Simulation summary

[HSE06] PtAgBi6 in R-3, No. 148 (remark: doubtful): density of electronic states g(E) within roughly 0.4 eV on either side of the Fermi level = 0.414 states/eV per atom
[HSE06] Mg5Y3 in Cmmm, No. 65: density of electronic states g(E) within roughly 0.4 eV on either side of the Fermi level = 0.632 states/eV per atom